DFT results

crystal; symmetry; case; method; remark; result
CaMg2Se3; Immm; -; r²SCAN+D4; -; formation energy per atom -1.74 eV per atom
F6GeKLi; P312; -; PET-MAD-S 1.6 (machine-learned potential); -; formation energy per atom -3.00 eV per atom
Au2Br3Cl; Pm; at 4 GPa; optB86b-vdW; doubtful; density of states N(E) averaged over approximately EF ± 0.2 eV 0.540 states/eV per atom
Ca4Se5Zn; I-4m2; -; PBEsol; -; "elastic constant C13 36.53 GPa; elastic constant C33 53.86 GPa; elastic constant C44 4.95 GPa; isotropic Poisson ratio (VRH) 0.440; isotropic aggregate VP 3.707 km/s; shear sound speed (polycrystalline) 1.217 km/s"
AgCdGeNaSe4; I-4; +0.5% strain applied along the [100] axis; PBEsol; without LO-TO splitting; highest phonon wavenumber at q = 0 (without LO–TO splitting) 270 cm^-1
AgGa2V; P4/mmm; -; PET-OMAD-S (machine-learned potential); without LO-TO splitting; highest phonon wavenumber at q = 0 (without LO–TO splitting) 257 cm^-1
HfO4Sn; C2/m; -; BEEF-vdW; -; volume per atom 15.0 A^3/atom
H6RuSr2; Fm-3m; +1% isotropic strain within the (001) plane; r²SCAN; -; calculated bandgap energy 2.55 eV
LaNiSb; F-43m; lattice fixed to that of LuNiSb; LDA (VWN); -; net magnetization 0.00 μB/atom
As4In7Sb3; R3m; -; PET-OMat-S+D3(BJ) (machine-learned potential); -; formation energy per atom -0.09 eV per atom
HfTiSe2Te2; P-3m1; -; rVV10; -; compression modulus 34 GPa
VSnSSe3; Cm; -; r²SCAN+rVV10; -; formation energy per atom -0.63 eV per atom
BiBr6KNa2; R3; -; r²SCAN; -; formation energy per atom -1.56 eV per atom
AgPt4Y; F-43m; -; PET-MAD-S 1.6 (machine-learned potential); -; "isotropic aggregate VP 4.216 km/s; shear sound speed (polycrystalline) 2.306 km/s; θD^el 292.9 K"
Al2AsIn2N3; Pm; -1% isotropic strain within the (001) plane; PBEsol; -; volume per atom 15.1 A^3/atom
SnReS2Se2; P-6m2; -; r²SCAN+rVV10; without LO-TO splitting; highest phonon wavenumber at q = 0 (without LO–TO splitting) 358 cm^-1